r²SCAN+D3(BJ) gives SrBi2O4 (C2/m) an average distance between Sr and its 7 nearest neighbours of 2.609 Å.